DFT results

Sc5P3 (P6_3/mcm, No. 193) (wavelength: 520, thickness: 10) was studied in r2SCAN+rVV10, where its yellowness b* equals 2, its chroma C* equals 8, its share of sunlight that a flat surface absorbs equals 53 %, its transmittance of daylight through a film 10 nm thick equals 44 %, its width of the hyperbolic range of photon energy equals 0.00 eV and its contrast of the reflectance between polarisations at 520 nm equals 2 points.

Within PBEsol, kotulskite (PdTe) (P63/mmc) (wavelength: 633, thickness: 10) is found to have a yellowness b* of 14, a chroma C* of 15, a share of sunlight that a flat surface absorbs of 26 %, a transmittance of daylight through a film 10 nm thick of 35 %, a width of the hyperbolic range of photon energy of 0.00 eV and a contrast of the reflectance between polarisations at 633 nm of 10 points.

Within PBEsol, Ti5Sn3O (P6_3/mcm, No. 193) (wavelength: 633, thickness: 10) is found to have a yellowness b* of 3, a chroma C* of 3, a share of sunlight that a flat surface absorbs of 47 %, a transmittance of daylight through a film 10 nm thick of 25 %, a width of the hyperbolic range of photon energy of 0.00 eV and a contrast of the reflectance between polarisations at 633 nm of 16 points.

NdCo2Ge2 (I4/mmm) (wavelength: 633, thickness: 10) was studied in PBEsol, where its yellowness b* equals -1, its chroma C* equals 6, its share of sunlight that a flat surface absorbs equals 47 %, its transmittance of daylight through a film 10 nm thick equals 37 %, its width of the hyperbolic range of photon energy equals 0.00 eV and its contrast of the reflectance between polarisations at 633 nm equals 17 points.

ScZr2In (I4/mmm, No. 139) (wavelength: 555, thickness: 200) was studied in PBEsol, where its yellowness b* equals 0.0, its chroma C* equals 4, its share of sunlight that a flat surface absorbs equals 39 %, its transmittance of daylight through a film 200 nm thick equals 0.00 %, its width of the hyperbolic range of photon energy equals 0.00 eV and its contrast of the reflectance between polarisations at 555 nm equals 12 points.

titanium monophosphide (TiP) (Fm-3m, No. 225) (wavelength: 633, thickness: 10) was studied in r2SCAN, where its yellowness b* equals 3, its chroma C* equals 5, its share of sunlight that a flat surface absorbs equals 46 %, its transmittance of daylight through a film 10 nm thick equals 32 %, its width of the hyperbolic range of photon energy equals 0.00 eV and its contrast of the reflectance between polarisations at 633 nm equals 0 points.

Within PBEsol, NiGaSn (F-43m, No. 216) (wavelength: 555, thickness: 200) is found to have a yellowness b* of -1, a chroma C* of 6, a share of sunlight that a flat surface absorbs of 33 %, a transmittance of daylight through a film 200 nm thick of 0.00 %, a width of the hyperbolic range of photon energy of 0.00 eV and a contrast of the reflectance between polarisations at 555 nm of 0 points.

Within r2SCAN, CaCu3Mn2Ru2O12 (Pn-3, No. 201) (wavelength: 633, thickness: 10) is found to have a yellowness b* of 3, a chroma C* of 4, a share of sunlight that a flat surface absorbs of 67 %, a transmittance of daylight through a film 10 nm thick of 51 %, a width of the hyperbolic range of photon energy of 0.00 eV and a contrast of the reflectance between polarisations at 633 nm of 0 points.

Within r2SCAN, Tm4NiAl (F-43m, No. 216) (wavelength: 365, thickness: 10) is found to have a yellowness b* of -2, a chroma C* of 3, a share of sunlight that a flat surface absorbs of 42 %, a transmittance of daylight through a film 10 nm thick of 22 %, a width of the hyperbolic range of photon energy of 0.00 eV and a contrast of the reflectance between polarisations at 365 nm of 0 points.

Within PBEsol, Sc4CSb2 (I4/mmm, No. 139) (wavelength: 633, thickness: 10) is found to have a yellowness b* of -5, a chroma C* of 6, a share of sunlight that a flat surface absorbs of 55 %, a transmittance of daylight through a film 10 nm thick of 35 %, a width of the hyperbolic range of photon energy of 0.00 eV and a contrast of the reflectance between polarisations at 633 nm of 4 points.

HfTi4Bi4 (I4/m, No. 87) (wavelength: 555, thickness: 200) was studied in PBEsol, where its yellowness b* equals 5, its chroma C* equals 5, its share of sunlight that a flat surface absorbs equals 48 %, its transmittance of daylight through a film 200 nm thick equals 0.00 %, its width of the hyperbolic range of photon energy equals 0.00 eV and its contrast of the reflectance between polarisations at 555 nm equals 4 points.

Ta5W11 (Pm, No. 6) (wavelength: 633, thickness: 10) was studied in PBEsol, where its yellowness b* equals 2, its chroma C* equals 3, its share of sunlight that a flat surface absorbs equals 35 %, its transmittance of daylight through a film 10 nm thick equals 18 %, its width of the hyperbolic range of photon energy equals 0.00 eV and its contrast of the reflectance between polarisations at 633 nm equals 1 points.

Within PBEsol, MgCu4Sn-type YMgNi4 (wavelength: 800, thickness: 10) is found to have a yellowness b* of 10, a chroma C* of 10, a share of sunlight that a flat surface absorbs of 37 %, a transmittance of daylight through a film 10 nm thick of 31 %, a width of the hyperbolic range of photon energy of 0.00 eV and a contrast of the reflectance between polarisations at 800 nm of 0 points.

Within r2SCAN, Ti4CuO2 (Cmcm, No. 63) (wavelength: 633, thickness: 10) is found to have a yellowness b* of 1, a chroma C* of 1, a share of sunlight that a flat surface absorbs of 42 %, a transmittance of daylight through a film 10 nm thick of 22 %, a width of the hyperbolic range of photon energy of 0.00 eV and a contrast of the reflectance between polarisations at 633 nm of 2 points.

HoTaC2 (R-3m, No. 166) (wavelength: 633, thickness: 10) was studied in PBEsol, where its yellowness b* equals 5, its chroma C* equals 5, its share of sunlight that a flat surface absorbs equals 48 %, its transmittance of daylight through a film 10 nm thick equals 26 %, its width of the hyperbolic range of photon energy equals 0.00 eV and its contrast of the reflectance between polarisations at 633 nm equals 3 points.

Within PBEsol, Ti4GeN3 (P63/mmc) (wavelength: 633, thickness: 10) is found to have a yellowness b* of 14, a chroma C* of 15, a share of sunlight that a flat surface absorbs of 36 %, a transmittance of daylight through a film 10 nm thick of 23 %, a width of the hyperbolic range of photon energy of 0.00 eV and a contrast of the reflectance between polarisations at 633 nm of 8 points.

Within PBEsol, nickel disilicide (NiSi2) (Fm-3m, No. 225) (wavelength: 555, thickness: 10) is found to have a yellowness b* of -9, a chroma C* of 9, a share of sunlight that a flat surface absorbs of 45 %, a transmittance of daylight through a film 10 nm thick of 19 %, a width of the hyperbolic range of photon energy of 0.00 eV and a contrast of the reflectance between polarisations at 555 nm of 0 points.

ThAsSe (P4/nmm, No. 129) (wavelength: 555, thickness: 200) was studied in PBEsol, where its yellowness b* equals -9, its chroma C* equals 9, its share of sunlight that a flat surface absorbs equals 51 %, its transmittance of daylight through a film 200 nm thick equals 0.00 %, its width of the hyperbolic range of photon energy equals 0.97 eV and its contrast of the reflectance between polarisations at 555 nm equals 13 points.

Within PBEsol, W2AlSi3 (P4mm, No. 99) (wavelength: 555, thickness: 200) is found to have a yellowness b* of -2, a chroma C* of 2, a share of sunlight that a flat surface absorbs of 55 %, a transmittance of daylight through a film 200 nm thick of 0.00 %, a width of the hyperbolic range of photon energy of 0.02 eV and a contrast of the reflectance between polarisations at 555 nm of 10 points.

Y2Ge5 (Pmmn, No. 59) (wavelength: 633, thickness: 10) was studied in r2SCAN, where its yellowness b* equals 7, its chroma C* equals 7, its share of sunlight that a flat surface absorbs equals 37 %, its transmittance of daylight through a film 10 nm thick equals 29 %, its width of the hyperbolic range of photon energy equals 0.00 eV and its contrast of the reflectance between polarisations at 633 nm equals 23 points.

Within r2SCAN, filled skutterudite LaFe4As12 (Im-3, No. 204) (wavelength: 5000, thickness: 10) is found to have a yellowness b* of -4, a chroma C* of 4, a share of sunlight that a flat surface absorbs of 51 %, a transmittance of daylight through a film 10 nm thick of 16 %, a width of the hyperbolic range of photon energy of 0.00 eV and a contrast of the reflectance between polarisations at 5000 nm of 0 points.

LiPdSn (P4/nmm, No. 129) (wavelength: 633, thickness: 10) was studied in r2SCAN+rVV10, where its yellowness b* equals 9, its chroma C* equals 9, its share of sunlight that a flat surface absorbs equals 33 %, its transmittance of daylight through a film 10 nm thick equals 33 %, its width of the hyperbolic range of photon energy equals 0.00 eV and its contrast of the reflectance between polarisations at 633 nm equals 1 points.

Within r2SCAN, InNb2S4 (Imm2, No. 44) (wavelength: 1240, thickness: 10) is found to have a yellowness b* of -6, a chroma C* of 6, a share of sunlight that a flat surface absorbs of 67 %, a transmittance of daylight through a film 10 nm thick of 44 %, a width of the hyperbolic range of photon energy of 0.26 eV and a contrast of the reflectance between polarisations at 1240 nm of 9 points.

Within PBEsol, Pt5B2 (C2/c, No. 15) (wavelength: 633, thickness: 10) is found to have a yellowness b* of 8, a chroma C* of 8, a share of sunlight that a flat surface absorbs of 41 %, a transmittance of daylight through a film 10 nm thick of 30 %, a width of the hyperbolic range of photon energy of 0.00 eV and a contrast of the reflectance between polarisations at 633 nm of 10 points.